First-principles data

| Compound | Space group | Theory | Formation enthalpy [eV atom⁻¹] |
|---|---|---|---|
| Rb$_3$Sb$_7$ | R-3 | r2SCAN+rVV10 | -0.32 |
| MgP$_4$ (magnesium tetraphosphide) | P4$_1$2$_1$2 | r2SCAN | -0.40 |